ZnSe (zinc(II) selenide), arsenic atom occupying a selenium lattice site (AsSe), net spin 0 μB at charge +1 and 1 μB at charge 0
functional: DFT (r2SCAN)
remark: one charge would lose its carrier to a band; this method missed its lab check
transition level above valence band (+1/0): -0.36 eV
transition level below conduction band (+1/0): 2.23 eV

Ga$_{3}$AlP$_{4}$ (P-43m, cubic), molybdenum in an interstitial position (Mo$_{\mathrm{i}}$), an ordered alloy
functional: DD-RSH-CAM
remark: a lower state may be missing; less sure for a partly filled d or f shell; a charge may not be stable; this method missed its lab check
transition level above valence band (+3/+2): 0.04 eV
transition level below conduction band (+3/+2): 2.33 eV

alpha-aluminium oxide (R-3c, rhombohedral), fluorine atom occupying an oxygen lattice site complexed with hydrogen in an interstitial position (F$_{\mathrm{O}}$–H$_{\mathrm{i}}$), net spin 1 μB at charge -1 and 0 μB at charge -2, in a metastable form at charge -1
functional: DD-r2SCAN
remark: one charge is never the lowest (negative U); it has rearranged away from the named sites
transition level above valence band (-1/-2): 8.35 eV
transition level below conduction band (-1/-2): 1.80 eV

m-hafnium dioxide, hydrogen in an interstitial position complexed with a native oxygen interstitial (H$_{\mathrm{i}}$–O$_{\mathrm{i}}$), net spin 1 μB at charge -2 and 0 μB at charge -3, in a metastable form at charge -3
functional: HISS
remark: one charge is never the lowest (negative U); the pair isn't bound at some charges; this method missed its lab check
transition level above valence band (-2/-3): 4.23 eV
transition level below conduction band (-2/-3): 2.35 eV

4H-carborundum, boron atom occupying a carbon lattice site complexed with a magnesium atom occupying a silicon lattice site (BC–MgSi), on the quasi-cubic site of C and the quasi-cubic site of Si, net spin 0 μB at charge -1 and 1 μB at charge -2, in a metastable form at charge -1
functional: DD-r2SCAN
transition level above valence band (-1/-2): 1.85 eV
transition level below conduction band (-1/-2): 1.65 eV

alpha-arsenic(III) telluride (C2/m, monoclinic), manganese atom occupying an arsenic lattice site (MnAs), on the 4i site with 6 Te neighbours at a mean 2.88 Å
functional: hybrid DFT (HSE06)
remark: spin-orbit coupling matters here, and is left out; may be too deep; less sure for a partly filled d or f shell; this method missed its lab check
transition level above valence band (0/-1): 0.13 eV
transition level below conduction band (0/-1): 0.60 eV

ZrSiO4 (I41/amd), interstitial As
functional: DD-RSH-CAM
remark: a lower state may be missing; a charge may not be stable; the carriers may be the host's own; this method missed its lab check
transition level above valence band (-3/-4): 7.81 eV
transition level below conduction band (-3/-4): 0.19 eV

CuAu-I ordered InGaAs$_{2}$, chromium atom occupying a gallium lattice site (CrGa), net spin 3 μB at charge 0 and 4 μB at charge -1
functional: DFT (r2SCAN)
remark: one charge would lose its carrier to a band; this method missed its lab check
transition level above valence band (0/-1): 0.47 eV
transition level below conduction band (0/-1): -0.17 eV

rhombohedral lanthanum aluminum oxide (R-3c, rhombohedral), silver in an interstitial position (Ag$_{\mathrm{i}}$)
functional: DD-RSH-CAM
remark: a lower state may be missing; the guest may have taken a host atom's site; not converged with the cell's size; less sure for a partly filled d or f shell; r2SCAN misplaces the host's 4f levels; the host's gap may be too wide; this method missed its lab check
transition level above valence band (+1/-1): 5.74 eV
transition level below conduction band (+1/-1): 0.68 eV

O_i defect in amorphous In-Ga-Zn oxide, cation ratio In:Ga:Zn = 1:4:1, at a site where it rests at charge 0 as a peroxide ion, with O bonded to Ga at 1.94 Å, In at 2.22 Å, and O bonded to Ga at 1.93 Å, Ga at 2.27 Å
functional: HSE06 (relaxed in HSE06)
remark: a learned potential made the glass; not checked against measurements, and a related check on crystals missed; one site in one model
transition level above valence band (0/-2): 1.43 eV

B4C (Cm), Te on C's site, on the 2a site with 6 B neighbours at a mean 1.74 Å
functional: G0W0@r2SCAN + r2SCAN relaxation energies
remark: the host's gap may be too narrow; not converged with the cell's size; not checked against measurements
transition level above valence band (0/-2): 2.87 eV

Al$_{7}$BN$_{8}$ (Cm, monoclinic), silver atom occupying a boron lattice site (AgB), an ordered alloy
functional: G0W0@r2SCAN + r2SCAN relaxation energies
remark: less sure for a partly filled d or f shell; the host's gap may be too narrow; not converged with the cell's size; not checked against measurements
transition level above valence band (-1/-2): 2.31 eV

Al$_{2}$SbAs (P-4m2, tetragonal), silicon atom occupying an aluminum lattice site (SiAl), an ordered alloy
functional: HSE06 + a hydrogenic model with r2SCAN's band mass
remark: spin-orbit coupling matters here, and is left out; this method missed its lab check
transition level above valence band (+1/0): 1.32 eV
transition level below conduction band (+1/0): 0.02 eV

tetragonal rutile stannic oxide, gold atom occupying a tin lattice site (AuSn), net spin 0 μB at charge +1 and 1 μB at charge 0
functional: DD-r2SCAN
transition level above valence band (+1/0): 2.29 eV
transition level below conduction band (+1/0): 1.70 eV

HfZrO4 (Pc), C on O's site next to Ta on Hf's site, an ordered alloy, in its lowest form at each charge
functional: hybrid DFT (HSE06)
remark: its two charges lie on unlike sites or axes; not checked against measurements
transition level above valence band (+3/-1): 2.86 eV
pressure coefficient of the transition level's height above the valence band (+3/-1): -3 meV/GPa
pressure coefficient of the transition level's depth below the conduction band (+3/-1): 14 meV/GPa

wurtzite ZnO (P63mc), Ag on Zn's site next to interstitial Li, in its lowest form at each charge
functional: DD-r2SCAN
remark: not checked against measurements
transition level above valence band (+1/0): 0.99 eV
pressure coefficient of the transition level's height above the valence band (+1/0): -1 meV/GPa
pressure coefficient of the transition level's depth below the conduction band (+1/0): 17 meV/GPa

Si (elemental silicon), substitutional germanium impurity complexed with a substitutional zinc impurity (GeSi–ZnSi), net spin 2 μB at charge 0 and 1 μB at charge -1
functional: HISS
remark: the spin is unsure; this method missed its lab check
transition level above valence band (0/-1): 0.44 eV
transition level below conduction band (0/-1): 0.98 eV

2H-molybdenum(IV) selenide, silver atom occupying a molybdenum lattice site (AgMo)
functional: G0W0@r2SCAN + r2SCAN+rVV10 relaxation energies
remark: not converged with the cell's size; less sure for a partly filled d or f shell; not checked against measurements
transition level above valence band (+1/0): 0.16 eV

N_O defect in a-In-Zn-O (In/Zn = 1/5), at an O site originally bonded to Zn at 2.08 Å, Zn at 2.08 Å, In at 2.20 Å, In at 2.31 Å
functional: DFT (r2SCAN)
remark: a learned potential made the glass; not checked against measurements, and a related check on crystals missed; one site in one model; includes a lasting rearrangement of the glass
transition level above valence band (+1/-1): 0.53 eV

β-trisilicon tetranitride, gadolinium atom occupying a silicon lattice site (GdSi)
functional: hybrid DFT (HSE06)
remark: the carriers may be the host's own; a charge may not be stable; the host's gap may be too narrow; not checked against measurements; 4f levels left out
transition level above valence band (-1/-3): 5.63 eV
transition level below conduction band (-1/-3): 0.13 eV

beta-gallia, calcium atom occupying a gallium lattice site complexed with a gallium monovacancy (CaGa–VGa), on the Ga site with 4 O neighbours at a mean 1.84 Å and the Ga site with 6 O neighbours at a mean 2.00 Å, net spin 1 μB at charge +1 and 2 μB at charge 0
functional: DD-r2SCAN
remark: the same atoms are lower as another defect; the spin is unsure; may be a broken-symmetry spin state
transition level above valence band (+1/0): 1.89 eV
transition level below conduction band (+1/0): 3.65 eV

monoclinic ZrO2 (P21/c), Sc on Zr's site next to a vacancy of O, in its lowest form at each charge
functional: DFT (r2SCAN)
remark: its two charges lie on unlike sites or axes; not checked against measurements
transition level above valence band (0/-1): 3.76 eV
pressure coefficient of the transition level's height above the valence band (0/-1): 4 meV/GPa
pressure coefficient of the transition level's depth below the conduction band (0/-1): -3 meV/GPa

tellurantimony (antimony tritelluride), boron in an interstitial position (B$_{\mathrm{i}}$)
functional: hybrid DFT (HSE06)
remark: an unsure finite-size correction; a charge may not be stable; a lower state may be missing; spin-orbit coupling matters here, and is left out; this method missed its lab check
transition level above valence band (+3/+1): 0.12 eV

Si$_{2}$CN$_{4}$ (silicon carbodiimide nitride) (Aea2, orthorhombic), phosphorus in an interstitial position (P$_{\mathrm{i}}$)
functional: G0W0@r2SCAN + r2SCAN relaxation energies
remark: a lower state may be missing; the carriers may be the host's own; a charge may not be stable; the host's gap may be too narrow; not converged with the cell's size; not checked against measurements
transition level above valence band (-1/-2): 5.52 eV